DFT results

compound; space group; theory; result
Y2Au4ZnAl3; No. 115; r2SCAN; "distance between the nearest gold and aluminum atoms 2.44 Å; distance between the nearest gold and zinc atoms 2.58 Å; distance between the nearest yttrium and gold atoms 3.27 Å"
C7H10ClN3O3S; No. 2; r2SCAN+rVV10; "absolute value of eQV_zz/h at the chlorine nucleus 70.7 MHz; Cl NQR frequency ν_NQR (highest line) 35.5 MHz"
Sc3Ni4B4C3; No. 139; r2SCAN; "plasma frequency 2.81 eV; √⟨v_F²⟩ 3.98 ×10⁵ m/s; product of resistivity and mean free path 25.6 ×10⁻¹⁶ Ω m²; min. plasma freq. 2.44 eV; largest principal plasma frequency 2.98 eV; resistivity–mean free path product along the best axis 22.7 ×10⁻¹⁶ Ω m²"
MnAu2Zn3; No. 65; r2SCAN; "C44 37.7 GPa; C55 56.2 GPa; C66 58.0 GPa"
La5AgGa4; No. 123; r2SCAN; "distance between the nearest lanthanum and gallium atoms 3.21 Å; distance between the nearest lanthanum and silver atoms 3.34 Å"
C13H8N2O5; P-1; HSE06; "computed minimum direct energy gap 3.79 eV; computed fundamental gap including spin–orbit effects 3.77 eV"
CmP3O9·3H2O; No. 174; r2SCAN; "energy above the convex hull 34 meV/atom; cohesive energy per atom 4.82 eV atom⁻¹; D_calc 3.83 g/cm3; total magnetization 7 μB per formula unit; ΔE_f with SOC -1.993 eV atom⁻¹"
Ca3Pd4Ga2; No. 12; r2SCAN; "interband imaginary permittivity ε″ at 0.5 eV 64; interband imaginary permittivity ε″ at 0.75 eV 45; interband imaginary permittivity ε″ at 1 eV 32; interband imaginary permittivity ε″ at 1.25 eV 17; interband imaginary permittivity ε″ at 1.5 eV 11; interband imaginary permittivity ε″ at 2 eV 7.1"